Computed values

HfTaSiGe in Pm by PBEsol => average Ta-site bond length (7 nearest neighbors) 2.710 Å
ZrTaSi2 in P21/m by PBEsol => average Ta-site bond length (7 nearest neighbors) 2.680 Å
HfTa3Si4 in Pm by PBEsol => average Ta-site bond length (7 nearest neighbors) 2.650 Å
ZrTaPd2Si4 in Pm by PBEsol => average Ta-site bond length (7 nearest neighbors) 2.628 Å
TaZr3Si2Ge2 in Pm by PBE => average Ta-site bond length (7 nearest neighbors) 2.758 Å